formula & functional & net magnetic moment μ [μ_B/atom] \\
\hline
AlB2-type TaB$_2$ & r2SCAN meta-GGA & 0.00 \\